Simulation summary

Compound  Symmetry  System  Functional  Remark  Result
amorphous In-Zn-O with In:Zn = 1:1  -  O atom (neighbours Zn at 1.92 Å (which has 4 O), In at 2.15 Å (6 O), In at 2.18 Å (6 O), In at 2.26 Å (6 O)), defect-free, quenched sample 4  r2SCAN ΔSCF  not checked against measurements; a learned potential made the glass  EB(O 1s) − ⟨EB(O 1s, defect-free film)⟩ -0.34 eV
zircon (O4SiZr)  -  Na at an interstitial site, in the lowest form on its migration path  GGA-PBEsol  not checked against measurements  V_rel (q = +1, EF = VBM) 8.0 Å³; relaxation volume ΔV_rel of the +1 charge state, Fermi energy at the conduction band edge 12.2 Å³
Hf(NEtMe)4 adsorbed on hydroxylated monoclinic ZrO2(-111), with 4.5 bridging OH per nm²  -  coverage 0.75 per nm², intact  r2SCAN+rVV10  at best metastable, as a reacted form is lower in r2SCAN+rVV10; a bond of the surface opens  surface preparation energy (distortion to the adsorption geometry) 1.35 eV; E_def(adsorbate) 3.03 eV; interaction energy of the deformed adsorbate and surface -6.48 eV; nonlocal vdW term of the adsorption energy -1.27 eV
Co(0001)-supported Pt3 cluster  -  unreacted with the surface  RPBE  the same calculation in r2SCAN+rVV10 missed its lab check  energy of the heaped or upright form less the flat-lying form 1.64 eV
Si0.5Ge0.5(100)-(2×1), with one H on each dimer atom  -  C atom (in C12H15Ru; bonded to 2 H and 2 C; one of 2 alike) of reacted (benzene)(1,3-cyclohexadiene)ruthenium (turned into C12H15Ru (with H from the slab, on Si)), coverage 0.82 per nm²  HSE06 ΔSCF on r2SCAN+rVV10 geometries  not checked against measurements; one random arrangement of the alloy; other products may be lower  core-level C 1s binding-energy shift (relative to C bonded to 2 H and 2 C in gaseous Ru(C6H6)(chd)) 0.00 eV
the gas-phase reaction BBr3(NH3) → BBr3 + NH3  -  -  PBE0-D3(BJ)  -  B-N bond length to the leaving ligand in the reactant 1.600 Å; total Mayer-Wiberg bond order to the leaving ligand 0.74; relaxed force constant of the breaking bond 237 N/m; q_Bader(leaving ligand) in the reactant 0.07 e; electronic bond dissociation energy without fragment relaxation 219 kJ/mol
4H-CSi  -  Fe at an interstitial site, 4H polytype, charge -1, spin 1/2, about C1 symmetry, nucleus: Si with 4 C at 1.88 to 2.03 Å and 1 Fe at 2.19 Å, 2.19 Å from the atom with the most spin  HSE  -  site spin magnetisation (Voronoi-cell integration) -0.006 electrons; s-orbital spin population in the atom's PAW sphere -0.001 electrons; p-projected spin magnetization within the atom's PAW sphere 0.003 electrons; d contribution to the site's PAW-sphere spin magnetisation -0.003 electrons
H* on Al/Co-terminated CoAl(110)  -  -  r2SCAN+rVV10//rev-vdW-DF2  the same calculation in rev-vdW-DF2 missed its lab check; the slab's lower magnetic state isn't used  formation energy relative to H2(g) -0.85 eV
pristine TiN(100)  -  reaction Ru(EtCp)2 → C14H17Ru* + H* (by C-H scission, on the surface's metal atoms; Ru(EtCp)2 = bis(ethylcyclopentadienyl)ruthenium) at a full inhibitor layer of 1,3-dimethylimidazol-2-ylidene (bound by IMe → C5H7N2* + ½ H2; 3.4 per nm²), less one molecule per cell,, 1.78 nm² cell, gas at 10 Pa  transition-state theory on optB88-vdW//r2SCAN+rVV10  not checked against measurements; a higher saddle may lie on the way; an unconfirmed saddle; with estimated vibrations  Arrhenius activation energy of the reaction from the adsorbed state at 250 °C 1.83 eV; base-10 logarithm of the unimolecular rate constant from the adsorbed state in s⁻¹ at 250 °C -4.1; base-10 logarithm of the reactive sticking coefficient, 250 °C -12.3
amorphous Al2O3 with 7.2 OH per 100 Å² of surface  -  reaction O-[C4H12NSi]* + MoOCl4 → O-MoCl4(O[C4H12NSi])* at a full inhibitor layer of bis(dimethylamino)dimethylsilane (bound by SiMe2(NMe2)2 + H* → SiC4H12N* + C2H7N; 1.8 per nm²), 1.11 nm² cell  HSE06-D3(BJ)//r2SCAN+rVV10  not checked against measurements; one patch of a glass that a learned potential made; the slab has a lower form  reaction energy to the adsorbed products, relative to the separated reactants -0.89 eV
Si(CH3)3(N(C(CH3)(NCH(CH3)2))(CH(CH3)2)) adsorbed on Cu(111)  -  -  rev-vdW-DF2  -  max. C-C bond length (adsorbate) 1.53 Å; r_max(C–N), adsorbate-internal bonds 1.48 Å; d(N–Si) in the adsorbate 1.80 Å; r_max(Si–C), adsorbate-internal bonds 1.89 Å
rearranged OH-terminated amorphous InGaZnO4 with 0.9 OH/nm² replaced by Br  -  1.16 nm² cell  r2SCAN+rVV10  one patch of a glass that a learned potential made  mean Bader charge before modification of surface In bonded to 1 Br of the added atoms 1.98 e; post-modification mean Bader charge of surface In bound to 1 added Br 1.89 e; initial mean bond distance to back-bonded O neighbors, intact bonds, for surface In that takes up 1 added Br 2.209 Å; mean In–O back-bond length after modification, intact back bonds of surface In bonded to 1 added Br 2.217 Å
(001) CuCl2  -  reaction Cu* + 2 Cl* + HI(g) → Cu vacancy + CuClI(g) + HCl(g) at a top Cu atom (originally bonded to 4 Cl), 1.67 nm² cell  RPBE//r2SCAN+rVV10  r2SCAN+rVV10 missed its lab check on which materials etch; a lower magnetic state may exist; its electronic state is in doubt  overall reaction energy per atom removed 0.81 eV
zinc-blende AlN co-doped with 4.17% Mg on the cation sublattice and 4.17% O on the anion sublattice  -  stress-free, one quasi-random Al46Mg2N46O2 cell  r2SCAN+rVV10  not checked against measurements  relative energy with respect to the wurtzite phase 50.5 meV per formula unit
the gas-phase reaction Hf(MeCp)2(CH3)2 + cyclo[NHSiH2NHSiH2] → Hf(cyclo[NSiH2NHSiH2])(MeCp)(CH3)2 + MeCpH  -  second reactant: a molecular model of a silazane ring of two Si; surface modeled: silicon nitride; MeCpH: 1-methylcyclopentadiene  ωB97M-V//ωB97X-D3(BJ)  not checked against measurements; a structure keeps a stray imaginary mode  enthalpy barrier at 298 K with respect to the free reactants on the singlet potential energy surface 122.5 kJ/mol
clean Mo(110) vs. amorphous SiO2 with 4.1 OH/nm²  -  initial uptake of bis(cyclopentadienyl)dihydridomolybdenum after the inhibitor aniline (100 Pa; a full layer wherever it stays), precursor at 10 Pa  transition-state theory on r2SCAN+rVV10 (no better than guessing on published processes)  this method missed its lab check on sticking probabilities; first steps on ideal surfaces, not a film's selectivity; one patch of a glass that a learned potential made; the slab has a lower form; this approach missed its lab check on selectivity; uptake on Mo(110) is rough; uptake on SiO2 may be too high  base-10 logarithm of the uptake rate on Mo(110) relative to SiO2 at 350 °C -10.8
a free-standing (112) film of 8 cation layers cut from tetragonal (P42/nmc) HfO2  -  indexed on a 3.6 × 3.6 × 5.2 Å cell, with 2 × (O replaced by 2 F) on each face per 36 Å² cell  r2SCAN+rVV10  not checked against measurements; it may have no barrier to the lower form; only metastable  interlayer spacing between cation layers 7 and 8 (numbered from the surface with the higher vacuum level) 1.709 Å
gaseous CF2C  -  -  ωB97M-V//ωB97X-D3(BJ)  not checked against measurements  adiabatic IE 10.71 eV
CH3 on β-Mo2N(001) with both Mo and N atoms in the terminating layer  -  -  optB88-vdW//rev-vdW-DF2  the same calculation in rev-vdW-DF2 missed its lab check on binding energies  free energy of adsorption with harmonic vibrational contributions at 200 °C and 10 Pa -1.00 eV; free energy of adsorption with harmonic vibrational contributions at 300 °C and 10 Pa -0.76 eV; free energy of adsorption with harmonic vibrational contributions at 400 °C and 10 Pa -0.52 eV
B-Nb2O5  C2/c  Mo on Nb's site  DD-RSH-CAM  less sure for a partly filled d or f shell  (+1/0) CTL above the VBM 3.29 eV; (+1/0) CTL below the CBM 1.67 eV; (−2/−3) CTL above the VBM 4.61 eV; (−2/−3) CTL below the CBM 0.35 eV
gas-phase dissociative ionization e⁻ + Ti(NH2)3(NMe2) → Ti(NH2)2(NMe2) + NH2⁺ + 2 e⁻  -  -  B2GP-PLYP-D3(BJ)//ωB97X-D3(BJ)  not checked against measurements  thermodynamic energy threshold E_thr at 0 K 14.89 eV
amorphous 4:2:3 indium-gallium-zinc oxide  -  O atom (bonded to 1 In and 2 Ga at 1.83 to 2.26 Å), defect-free, quenched sample 3  r²SCAN  such values missed their lab check; a learned potential made the glass  ¹⁷O quadrupole coupling C_Q (eQV_zz/h) 5.59 MHz; electric-field-gradient (EFG) asymmetry η 0.51
m-HfO2 (P21/c) with Ce on 12.5% of cation sites, layered dopant ordering in contiguous cation planes normal to the polar-phase c axis  -  stress-free, Hf28Ce4O64 cell  GGA-PBEsol  -  min(apc, bpc, cpc) 5.151 Å; second-longest pseudocubic lattice parameter 5.225 Å; longest pseudocubic axis 5.321 Å
GeI3⁻ + Br dissociation channel of electron attachment to an isolated GeBrI3 molecule  -  -  ωB97M-V//ωB97X-D3(BJ)  not checked against measurements  thermodynamic energy threshold E_thr at 0 K -0.96 eV
amorphous SiO2 with 4.1 OH per 100 Å² of surface  -  reaction OH* + Si(nBu)(OH)3 → C4H11O3Si* + H2O (Si(nBu)(OH)3 = butyltrihydroxysilane), 1.45 nm² cell  HSE06-D3(BJ)//r2SCAN+rVV10  r2SCAN+rVV10 missed its lab check on barriers; one patch of a glass that a learned potential made; the reference surface relaxed to a lower form; the slab has a lower form  ETS − E(separated reactants) 0.04 eV
perovskite-type SrHfO3 in which calcium replaces 2 of the strontium atoms in 8 formula units  -  one quasi-random cell, stress-free, space group P21/m  r2SCAN+rVV10  not checked against measurements  avg. bond distance for Ca 2.524 Å; shortest Ca bond length 2.397 Å; ECoN(Ca) 6.7; max. Ca displacement from ideal site 0.25 Å; avg. bond distance for Sr 2.646 Å; shortest Sr bond length 2.474 Å
a single Al adatom at an A step (with a square microfacet) of Al(111)  -  -  transition-state theory on PBEsol with r2SCAN+rVV10's prefactor  the same calculation in r2SCAN+rVV10 missed its lab check on barriers; the prefactor is assumed, and may be tenfold off; only a scale, as the barrier is under 3 kT  single-path rate of adatom descent at the step via atomic exchange at 25 °C 6.6e+11 s⁻¹; single-path rate of adatom descent at the step via atomic exchange at 100 °C 8.6e+11 s⁻¹; single-path rate of adatom descent at the step via atomic exchange at 250 °C 1.2e+12 s⁻¹; single-path rate of adatom descent at the step via atomic exchange at 400 °C 1.4e+12 s⁻¹
the gas-phase dissociative ionization e⁻ + ZnMe(nBu) → Zn(nBu)⁺ + CH3 + 2 e⁻  -  -  CCSD(T)//ωB97X-D3(BJ)  not checked against measurements  thermodynamic energy threshold E_thr at 0 K 9.88 eV
N-decorated O vacancy near the interface of amorphous SiO2 on amorphous InGaZnO4 (interface model 2)  -  1.2 Å into the amorphous InGaZnO4 from interface 1  TASK  one site in one model; a metastable level in HSE06; the glass itself may hold the carrier; an unsure charge correction; the same calculation in HSE06 missed its lab check  (+3/+2) charge transition level above the a-InGaZnO4 VBM 0.61 eV
amorphous Al2O3 on amorphous SiO2  -  Si atom (bonded to 4 O at 1.58 to 1.71 Å; 2.6 Å from the defect's centre; 0.1 Å into the amorphous Al2O3 from the interface) at an O vacancy (charge +2; 0.5 Å into the amorphous SiO2 from the interface) in a stack  HSE  one small model of the interface  q_IAO(Si) in the ground state 1.79 e
tetragonal (P42/nmc) ZrO2 with Lu on 6.25% of the cation sites and compensating vacancies on 1.56% of the O sites  -  clamped to the polar phase's (111) plane at +2% biaxial strain, in its own lowest orientation, one quasi-random Zr30Lu2O63 cell  GGA-PBEsol  not checked against measurements; the tetragonal cell is distorted, and is tetragonal only on average  average high-frequency dielectric constant ε∞ 5.42
ionizing collision of an electron with a free CaF2 molecule producing CaF + F⁺ + 2e  -  -  CCSD(T)//ωB97X-D3(BJ)  not checked against measurements  thermodynamic energy threshold E_thr at 0 K 23.39 eV